DFT results

Crystal, Space group, System, Functional, Remark, Surface formation energy [J/m^2], experimental value
ordered In0.4Ga0.2Al0.4As, "Cm, monoclinic", "(010) surface plane, 8.3 Å slab", DFT-LDA, doubtful: it includes the strain energy of another functional's geometry, 0.74, -
silicon carbide, "P63/mmc, hexagonal", "(10-10) surface plane, 7.5 Å slab", PBE+D3(BJ), doubtful: it includes the strain energy of another functional's geometry, 3.62, "SiC (hexagonal, P63mc): mean surface energy 3 J/m²"
cubic sodium bismuthide, -, "(110) surface plane, 13.4 Å slab", PET-MAD-S 1.6 (machine-learned potential), -, 0.39, -
ordered Cd0.4Hg0.6Se0.4Te0.6, "Imm2, orthorhombic", "(100) surface plane, 9.0 Å slab", DFT (PBEsol), -, 0.21, -
fluorite-type nickel disilicide, -, "(111) surface plane, 9.3 Å slab", DFT (PBEsol), -, 1.21, -
titanium, "P6/mmm, hexagonal", "(10-10) surface plane, 5.1 Å slab", DFT (PBE), -, 2.15, "Ti (phase not stated): mean surface energy 1.7 J/m² (high temperature, printed temperature unit doubtful)"
CoCuAl2, "Pmn21, orthorhombic", "(100) surface plane, 6.2 Å slab", EAM (force field), -, 1.31, -
Ca3GaAl2Sb, Imm2, "(100) surface, 8.6 Å film", SevenNet-l3i5 (machine-learned potential), -, 0.58, -
BaAg2TiSe4, "I222, orthorhombic", "(001) surface plane, 8.4 Å slab", DFT (PBEsol), -, 0.25, -
beta-diantimony tetroxide, -, "(001) surface plane, 9.1 Å slab", SevenNet-l3i5 (machine-learned potential), -, 0.92, -
Si3C2Ge, Imm2, "(100) surface, 9.7 Å film", MACE-MPA-0 (machine-learned potential), -, 1.29, -
rutile-type palladium(II) fluoride, -, "(100) surface plane, 7.2 Å slab", PET-MAD-S 1.6 (machine-learned potential), -, 0.73, -
wurtzite MgTe, P63mc, "(10-10) surface, 15.8 Å film", PET-MAD-S 1.6 (machine-learned potential), -, 0.34, -
ZrSiSe, P4/nmm, "(100) surface, 9.0 Å film", DFT (PBE), doubtful: it includes the strain energy of another functional's geometry, 1.55, -
RbMnTe2, "I-4m2, tetragonal", "(100) surface plane, 4.3 Å slab", PET-OMat-S (machine-learned potential), -, 0.28, -
SnS2, Pa-3, "(110) surface, 4.5 Å film", SevenNet-0+D3(BJ) (machine-learned potential), -, 0.18, -
tetragonal tin monophosphide, -, "(100) surface plane, 7.7 Å slab", PET-OMAD-S (machine-learned potential), -, 0.75, -
Ba2Ag2PBi, "P-6m2, hexagonal", "(11-20) surface plane, 7.1 Å slab", PET-MAD-S 1.6 (machine-learned potential), -, 0.69, -
RbAuO2, "Cmcm, orthorhombic", "(100) surface plane, 7.1 Å slab", DFT (PBE), doubtful: it includes the strain energy of another functional's geometry, 0.22, -
tin ditelluride, "Pa-3, cubic", "(001) surface plane, 11.2 Å slab", PET-OMAD-S (machine-learned potential), -, 0.13, -
L10 AuCu, "P4/mmm, tetragonal", "(110) surface plane, 6.2 Å slab", PET-OMAD-S (machine-learned potential), -, 1.44, -
ordered Ge0.5SiSn0.5C, "Imm2, orthorhombic", "(100) surface plane, 4.7 Å slab", DFT (PBEsol), -, 1.76, -
Na2CeYSe4, C2/m, "(010) surface, 4.2 Å film", r2SCAN meta-GGA, doubtful: it includes the strain energy of another functional's geometry, 0.61, -
MgYTl, "P-62m, hexagonal", "(10-10) surface plane, 19.6 Å slab", r2SCAN meta-GGA, doubtful: it includes the strain energy of another functional's geometry, 1.27, -
B2Te5, I4/m, "(100) surface, 8.0 Å film", DFT (PBEsol), doubtful: it includes the strain energy of another functional's geometry, 0.23, -
Ca2Sb, I4/mmm, "(100) surface, 4.7 Å film", DFT (PBE), doubtful: it includes the strain energy of another functional's geometry, 0.64, -
gallium antimonide, -, "(110) surface plane, 8.8 Å slab", DFT (PBE), -, 0.45, -
GaNO4, I-4, "(100) surface, 6.8 Å film", SevenNet-0 (machine-learned potential), -, -0.57, -
IrCoGeSi, P21, "(100) surface, 9.4 Å film", r2SCAN meta-GGA, -, 1.27, -
LiTiO2, "I41/amd, tetragonal", "(001) surface plane, 6.3 Å slab", DFT (PBEsol), -, 0.93, -
indium(I) iodide, "Cmcm, orthorhombic", "(010) surface plane, 18.7 Å slab", r²SCAN+rVV10+SOC, -, 0.21, -
LiMg2, "P-3m1, trigonal", "(10-10) surface plane, 8.2 Å slab", DFT (PBE), doubtful: it includes the strain energy of another functional's geometry, 0.67, -